r2SCAN run on BaGa₃Ge (I4mm, no. 107) finished: Ga–Ge nearest-neighbor distance = 2.59 Å, shortest Ga–Ga distance = 2.65 Å, Ba–Ga nearest-neighbor distance = 3.47 Å
r2SCAN run on C14 Laves phase ScTc2 (P63/mmc) finished: shortest Tc–Tc distance = 2.52 Å, Sc–Tc nearest-neighbor distance = 3.05 Å
r2SCAN run on Eu2H3I (P-3m1) finished: Eu–H nearest-neighbor distance = 2.39 Å, shortest H–H distance = 2.61 Å, Eu–I nearest-neighbor distance = 3.40 Å
r²SCAN+rVV10 run on CsBSe₃ (Cc, no. 9) finished: B–Se nearest-neighbor distance = 2.04 Å, Cs–Se nearest-neighbor distance = 3.61 Å
r2SCAN run on CeClF3 (C2/m) finished: Ce–F nearest-neighbor distance = 2.20 Å, Ce–Cl nearest-neighbor distance = 2.68 Å
r²SCAN+U run on YCoB₅O₁₀ (P2₁/c, no. 14) finished: B–O nearest-neighbor distance = 1.34 Å, Co–O nearest-neighbor distance = 2.05 Å, Y–O nearest-neighbor distance = 2.25 Å
r2SCAN run on V2B (I4/mcm) finished: shortest B–B distance = 2.20 Å, V–B nearest-neighbor distance = 2.27 Å
r2SCAN run on Sc₄Ni₂RuIn (R3̄m, no. 166) finished: Sc–Ru nearest-neighbor distance = 2.64 Å, Sc–Ni nearest-neighbor distance = 2.70 Å, Sc–In nearest-neighbor distance = 2.91 Å
r2SCAN run on Cu4MgGa2Al2O4(AsO4)4 (P1) finished: As–O nearest-neighbor distance = 1.67 Å, Al–O nearest-neighbor distance = 1.73 Å, Ga–O nearest-neighbor distance = 1.79 Å, Cu–O nearest-neighbor distance = 1.88 Å, Mg–O nearest-neighbor distance = 2.02 Å
r2SCAN run on Ru5CuGa6 (Immm) finished: Ru–Ga nearest-neighbor distance = 2.52 Å, Cu–Ga nearest-neighbor distance = 2.65 Å
r2SCAN run on ThAu₂ (P6/mmm, no. 191) finished: shortest Au–Au distance = 2.76 Å, Th–Au nearest-neighbor distance = 3.25 Å
r2SCAN run on Sr₃Au₂Sn₇ (P2/m, no. 10) finished: Au–Sn nearest-neighbor distance = 2.67 Å, Sr–Sn nearest-neighbor distance = 3.39 Å
r2SCAN run on CuCoS₄ (P2/m, no. 10) finished: shortest S–S distance = 2.05 Å, Co–S nearest-neighbor distance = 2.29 Å, Cu–S nearest-neighbor distance = 2.41 Å
r2SCAN run on Ta₂Nb (I4/mmm, no. 139) finished: Ta–Nb nearest-neighbor distance = 2.85 Å
r²SCAN+rVV10 run on Sr3Ca2Bi4 (P21/c) finished: shortest Bi–Bi distance = 3.04 Å, Ca–Bi nearest-neighbor distance = 3.16 Å, Sr–Bi nearest-neighbor distance = 3.39 Å
r²SCAN+rVV10 run on NaTlCa₂Br₆ (R3, no. 146) finished: Ca–Br nearest-neighbor distance = 2.85 Å, Na–Br nearest-neighbor distance = 2.98 Å, Tl–Br nearest-neighbor distance = 3.20 Å